DFT results

gold iron iodide AuFeI₄ (space group I4̄, #82)
functional: r2SCAN
remark: not the ground state
E_form: -0.39 eV atom⁻¹

BaSr₂SiO₅ (space group Fmmm, #69)
functional: optB88-vdW
remark: doubtful: it includes the strain energy of another functional's geometry
E_form: -3.21 eV atom⁻¹

SrCaNI (space group P3̄m1, #164)
functional: AM05
E_form: -1.36 eV atom⁻¹

Ti₃W₂Zn intermetallic (space group Cmmm, #65)
functional: PBEsol
E_form: -0.06 eV atom⁻¹

TiNiCuAl intermetallic (space group F4̄3m, #216)
functional: r2SCAN
E_form: -0.51 eV atom⁻¹

iridium zinc germanide IrZn₂Ge (space group P6₃/mmc, #194)
functional: PBEsol
E_form: -0.24 eV atom⁻¹

Ba₂Al₄Si₃As (space group P4̄m2, #115)
functional: PBEsol
E_form: -0.35 eV atom⁻¹

Cr2InB2 (space group Cmmm)
functional: PBEsol
E_form: -0.21 eV atom⁻¹

tin bismuth telluride Sn₂Bi₂Te₅ (space group Cm, #8)
functional: SevenNet-l3i5 (machine-learned potential)
E_form: -0.23 eV atom⁻¹

InGa₅B₂As₈ (space group R3m, #160)
functional: MS-PBEl
remark: doubtful: it includes the strain energy of another functional's geometry
E_form: -0.09 eV atom⁻¹

Ti₂PtAg intermetallic (space group P4/mmm, #123)
functional: MS-PBEl
E_form: -0.45 eV atom⁻¹

rhenium molybdenum selenide ReMo₃Se₈ (space group P6̄m2, #187)
functional: LDA
remark: doubtful: it includes the strain energy of another functional's geometry
E_form: -0.57 eV atom⁻¹